Calculated properties

When Ag₁₄ZnSn [Amm2] is calculated with r2SCAN, the mean Ag Bader volume is 17.5 Å^3, the mean Zn Bader volume is 14.6 Å^3 and the mean Sn Bader volume is 19.9 Å^3.

When Ti₄CN [P2/m] is calculated with r2SCAN, the absorptive part ε_2 of the interband dielectric function averaged from 800 to 2500 nm is 22.

When YbPd3B [Pm-3m] is calculated with r2SCAN, the zz component of the Pd electric-field-gradient tensor in its principal axis system is -5.62 ×10²¹ V/m², the asymmetry parameter of the electric field gradient at Pd is 0.03, the size of the Pd NMR quadrupolar coupling C_Q is 89.7 MHz, the highest pure quadrupole resonance frequency of palladium is 26.9 MHz and the zz component of the B electric-field-gradient tensor in its principal axis system is 0.01 ×10²¹ V/m².

We ran r2SCAN on MnNi₆Rh₅ [Immm] and found that its magnetic moment per atom is 1.14 μ_B/atom.

We ran r2SCAN on L12 UIr₃ and found that its average Bader charge of U is 1.64 e and its average Bader charge of Ir is -0.55 e.

When Ti₅NiSb₃ [P6₃/mcm] is calculated with r2SCAN, the mean Ti Bader volume is 11.5 Å^3, the mean Ni Bader volume is 16.7 Å^3 and the mean Sb Bader volume is 27.2 Å^3.

When Fr3Lu(PO4)2 [P-3m1] is calculated with r2SCAN, the energy separation between the two highest valence bands is 0.00 eV.

We ran r2SCAN on TiNiZn₂ [F4̄3m] and found that its optical absorption per unit volume of a small spherical particle in water between 400 and 700 nm is 13 μm²/μm³ and its optical absorption per unit volume of a small spherical particle in water between 700 and 1350 nm is 4.8 μm²/μm³.